DFT results

MoSeTe3W in P3m1, no. 156, +1.2% isotropic strain within the (0001) plane | rev-vdW-DF2 | cell parameter a: 3.529 angstrom | lattice parameter c: 13.75 angstrom | crystal density: 8.304 g cm⁻³ | mean NN distance: 2.687 angstrom | smallest first-neighbour distance of molybdenum: 2.580 angstrom | first-shell Mo bond distance (max.): 2.745 angstrom
Au8Ca3 in Im-3m, no. 229, external pressure of 6 GPa | r2SCAN | cell parameter a: 9.705 angstrom | crystal density: 12.32 g cm⁻³ | mean NN distance: 2.815 angstrom | smallest first-neighbour distance of calcium: 3.039 angstrom | first-shell Ca bond distance (max.): 3.445 angstrom | relative change in volume ΔV/V0: -7.346 %
Al4EuPd in Pmma, no. 51 | PBE+U | cell volume per atom: 19.6 Å^3/atom
Ca2CdMgPd in Imm2, no. 44 | PBEsol | cell volume per atom: 24.7 Å^3/atom
MgZnHfSe4 in C2/m | PBE | formation enthalpy: -0.98 eV/atom
N4Nb3Ta in Pmm2, no. 25 | PBE | lowest optical phonon frequency at Γ (imaginary shown as negative): 170.8 cm⁻¹
Cu5IrTaTi3 in Amm2, no. 38, external pressure of 8 GPa | PBEsol | density of electronic states g(E) within roughly 0.2 eV on either side of the Fermi level: 0.518 states/eV per atom
C2GeSn in R3m, no. 160, +1.6% uniaxial deformation along [0001] | PBE | calculated bandgap: 0.00 eV
AlBr3, nanosheet | PBEsol | lowest optical phonon frequency at Γ (imaginary shown as negative): 66.87 cm⁻¹
CGe4PbSi4 in R3m, no. 160 | PET-MAD-S 1.6 (machine-learned potential) (remark: without LO-TO splitting) | top zone-centre optical mode: 484 cm⁻¹
α-Bi2O3, +3% biaxial strain in (010), no Poisson relaxation | r2SCAN | calculated smallest direct gap: 3.013 eV [expt.: unstrained Bi2O3 (β, tetragonal, P-421c): band gap = 2.58 eV]
Mo2ReS8W in Pmm2, no. 25, -1.5% uniaxial deformation along [001] | optB88-vdW (remark: doubtful: the average over energy may be far from the value at the Fermi level itself, and can even change the other way) | density of electronic states g(E) within roughly 0.4 eV on either side of the Fermi level: 0.242 states/eV per atom